{"formula": "beta-cristobalite-type GeO2", "sg": "I-42d", "case": "(110) surface, 7.2 Å film", "xc": "PBE0@PBE", "computed VBM–CBM gap [eV]": 5.02, "experiment": "bulk GeO2 (rutile, P42/mnm): band gap 4.68 eV"}
{"formula": "KCuCl2", "case": "(11-20) thin film, thickness: approx. 10 Å, indexing: ordered cell, substitution: Rb for outermost K", "xc": "HISS", "computed VBM–CBM gap [eV]": 5.38}